[r2SCAN+rVV10] Si₄O₅N₂ glass, one CH4 molecule, solute at rest in its lowest-energy site in one amorphous cell, centred 2.63 Å from the nearest atom of the solute-free host, minimum solute–host separation r(H–O) = 2.17 Å (remark: a learned potential made the glass): 13th highest harmonic vibrational wavenumber of the guest in the rigid glass = 190 cm⁻¹, 14th highest harmonic vibrational wavenumber of the guest in the rigid glass = 140 cm⁻¹
[r2SCAN+rVV10] amorphous SiO2 of low density, one N2 molecule, at one cell's bottleneck, in a ring of 9 Si and 9 O atoms, centred 2.59 Å from the nearest atom of the undisturbed glass, closest contact N to O 2.79 Å, at the transition state (remark: the glass is a bond-switching model; one of the path's saddles is unconfirmed, so the barrier may be too low): highest harmonic normal-mode frequency of the gas species with the glass network fixed = 2500 cm⁻¹, 2nd highest harmonic vibrational wavenumber of the guest in the rigid glass = 190 cm⁻¹, harmonic vibrational frequency of the guest's 3rd highest mode with the glass atoms frozen = 160 cm⁻¹, 4th highest harmonic vibrational wavenumber of the guest in the rigid glass = 60 cm⁻¹, 5th highest harmonic vibrational wavenumber of the guest in the rigid glass = 30 cm⁻¹